Calculated properties

Compound & Symmetry & Case & Theory & Remark & Result \\
\hline
V(110) [Im$\bar{3}$m] on MgSc$_2$S$_4$(100) [Fd$\bar{3}$m], fit 2 & - & - & r2SCAN+rVV10 & - & shortest film–substrate distance 2.29 angstrom; interface dipole (ID) -0.340 eV \\
Ni$_3$Si(110) [Pm$\bar{3}$m] on SrCaSn(100) [Pnma] & - & - & r2SCAN+rVV10 & this method failed a lab check: work of separation & work of separation (WoS) 2.16 J/m² \\
TiP & P63/mmc & - & r2SCAN & - & bulk elastic modulus 146 GPa \\
junction between Ga0.8125Al0.1875N and Ga0.5Al0.5N, coherently strained to (10$\bar{1}$0)-oriented Ga0.8125Al0.1875N & - & - & HSE06 + spin-orbit coupling & this method failed a lab check: barrier for holes & E$_v$(Ga0.8125Al0.1875N) - E$_v$(Ga0.5Al0.5N) 0.165 eV \\
Au(110) [Fm$\bar{3}$m] on AlAs(110) [F$\bar{4}$3m] & - & - & r2SCAN+rVV10 & this method failed a lab check: work of separation & work of separation (WoS) 1.43 J/m² \\
AlTi$_4$C$_3$ & P6$_3$/mmc & temperature: 1600 & PET-MAD, by classical dynamics & - & mean linear thermal expansion coefficient from 300 to 1600 K by molecular dynamics with a universal interatomic potential 8.5 ppm/K \\
W(110) [Im$\bar{3}$m] on GdTaO$_4$(010) [P2/c] & - & - & r2SCAN+rVV10 & this method failed a lab check: work of separation & work of separation (WoS) 1.43 J/m² \\
Ru(10$\bar{1}$0) [P6$_3$/mmc]/K$_2$MgH$_4$(001) [I4/mmm] & - & - & r2SCAN+rVV10 with HSE06 band edges & this method failed a lab check: a barrier's change between two metals on one substrate & electron Schottky barrier 1.03 eV; hole Schottky barrier 3.57 eV \\